DFT results

Calculations on C on Si's site near the interface of SiO2 on the polar faces of 4H-SiC (6.4 Å into the 4H-SiC from interface 2, the C face, (000-1), of 4H-SiC against SiO2, at a site bonded to 4 C) with HSE06 (remark: one site in one model; shallow levels aren't counted) yield an energetically favoured defect charge q throughout the energy gap of 4H-SiC of 0.00 e.